Q: What does r2SCAN give for the (210) surface of ScVP [Pnma]?
A: The surface energy is 1.69 J/m².

Task: estimate the r2SCAN+rVV10 result for the (001) facet of HfMo$_6$Ta$_5$ [No. 71].
Answer: surface energy 2.99 J/m²

Task: estimate the r2SCAN result for the (110) facet of BCoMn [No. 69].
Answer: surface energy 2.51 J/m²

Q: What does r2SCAN+D4 give for the (001) facet of Te$_2$Ti$_3$ [No. 139]?
A: The surface energy is 0.17 J/m².

Task: estimate the r2SCAN+rVV10 result for the (114) surface of Be4Te3Se [P-4m2].
Answer: surface energy 0.57 J/m²

Task: estimate the r2SCAN result for the (011) facet of Sc$_5$Se$_3$ [No. 62].
Answer: surface energy 0.68 J/m²

Q: What does r2SCAN+rVV10 give for the (11-23) surface of Mg4ZnS5 [R3m] (remark: may be polar)?
A: The surface energy is 0.90 J/m².

Task: estimate the r2SCAN result for the (110) facet of La$_2$NiO$_6$Rh [No. 14].
Answer: surface energy 1.53 J/m²

Task: estimate the r2SCAN result for the (201) facet of AlV [No. 123].
Answer: surface energy 1.85 J/m²

Q: What does r2SCAN give for the (001) facet of CuS$_3$Ta [No. 62]?
A: The surface energy is 0.18 J/m².

Task: estimate the r2SCAN result for the (110) facet of Al$_6$Cd$_4$O$_{12}$Te [No. 217] (remark: may be polar).
Answer: surface energy 1.46 J/m²

Q: What does r2SCAN give for the (211) surface of Co2TiGe [Fm-3m]?
A: The surface energy is 2.48 J/m².

Task: estimate the r2SCAN result for the (321) facet of CoTa$_2$ [No. 140] (spin-restricted).
Answer: surface energy 3.01 J/m²

Q: What does r2SCAN give for the (101) facet of AlGeRe [No. 107] (remark: may be polar)?
A: The surface energy is 2.36 J/m².

Task: estimate the r2SCAN result for the (103) facet of Cu$_6$Fe$_2$S$_{12}$Si$_3$Zn [No. 82].
Answer: surface energy 0.58 J/m²

Task: estimate the r2SCAN result for the (10$\bar{1}$) facet of AgGe$_3$Te$_4$ [No. 6].
Answer: surface energy 0.20 J/m²